r²SCAN gives the (100) surface of Cs2HgClBr3 (Immm) (13.6 Å film) an ionization energy of 5.58 eV.
DFT-LDA gives a (11-20)-oriented surface of PtNi3 (R-3m) (6.5 Å thin film) (remark: doubtful: it includes the strain energy of another functional's geometry) a surface energy of 2.93 J/m2.
GGA-PBEsol predicts that Sn at the Si position in zinc metasilicate (Ibam) (12.5% Sn doping) has a lattice constant a of 9.434 Å, a lattice constant b of 10.99 Å, a lattice constant c of 5.494 Å, a mean distance from the doped site to its 4 nearest neighbours of 1.932 Å and a change in volume per atom of 1.641 %.
PET-OMAD-S (machine-learned potential) predicts that Ga at the Zn position in MgYAu2Zn2 (P-3m1) (1/12 substitution) has a substitution energy of -0.29 eV.